Computed values

orthorhombic Br4I2OsRb2 (Fmmm), 189Os Mössbauer effect
functional: r2SCAN+rVV10
eQV_zz(Os): 23.17 mm/s
Vzz(Os): 32.5 ×10²¹ V/m²
asymmetry parameter η of the Os EFG tensor: 0.09

trigonal potassium scandium osmium oxide K3ScOs2O9 (P-3m1), 189Os Mössbauer effect
functional: DFT (r2SCAN)
eQV_zz(Os): -0.87 mm/s

monoclinic yttrium nickel antimonide Y4NiSb (P2_1/m), 121Sb Mössbauer effect
functional: DFT (r2SCAN)
eQV_zz(Sb): 4.41 mm/s
Vzz(Sb): -10.1 ×10²¹ V/m²
asymmetry parameter η of the Sb EFG tensor: 0.04

tetragonal francium osmium fluoride Fr3OsF7 (P4/mbm), 189Os Mössbauer effect
functional: DFT (r2SCAN)
eQV_zz(Os): 33.09 mm/s
Vzz(Os): 46.5 ×10²¹ V/m²
asymmetry parameter η of the Os EFG tensor: 0.10